DFT (r2SCAN) gives rhombohedral Sc₄S (R3̄m) (remark: metallic, and in good metals electrons carry most of the heat) a Pugh ratio (K/G) of 1.81, a compressional wave velocity of 6.07 km s⁻¹, a v_t of 3.42 km s⁻¹, a mean acoustic wave velocity of 3.81 km s⁻¹, a Debye temperature of 399 K and a minimum lattice thermal conductivity of 0.89 W/m-K.
DFT (r2SCAN) gives tetragonal SnGa₃Ag₄Ba₂ (P4̄m2) a Ba 5d PDOS at E_F (states/eV/Ba atom) of 0.73, an Ag 4d PDOS at E_F (states/eV/Ag atom) of 0.081, a Ga 4s PDOS at E_F (states/eV/Ga atom) of 0.061, a Ga 4p PDOS at E_F (states/eV/Ga atom) of 0.95, a Sn 5s PDOS at E_F (states/eV/Sn atom) of 0.045 and a Sn 5p PDOS at E_F (states/eV/Sn atom) of 0.50.